| Compound | Space group | System | Method | Remark | Result | measured |
|---|---|---|---|---|---|---|
| MgZn2Cl6 | C2/m, no. 12 | at the lattice parameters of MgMn2Cl6 | HSE06+BSE | - | exciton binding energy (lowest direct state) 1.299 eV; lowest dipole-allowed exciton energy 5.062 eV; refractive index at λ = 589 nm from the Bethe–Salpeter equation 1.916 | - |
| Si4H11NO2Te | Pmn21, no. 31 | - | HSE06+BSE | - | exciton binding energy (lowest direct state) 1.632 eV; lowest dipole-allowed exciton energy 2.892 eV | - |
| xenon | Im-3m, no. 229 | at 4 GPa | HSE06+BSE | - | exciton binding energy (lowest direct state) 0.603 eV; lowest dipole-allowed exciton energy 7.017 eV; refractive index at λ = 589 nm from the Bethe–Salpeter equation 1.880 | Xe (solid, Fm-3m) at ambient pressure: exciton binding energy = 1 eV (Γ(3/2) exciton series, VUV absorption exciton series), refractive index = 1.443 (at 546.1 nm, solid at the triple point) |
| Ba2La2O5 | P21/c | - | HSE06+BSE | doubtful | exciton binding energy (lowest direct state) 0.706 eV | - |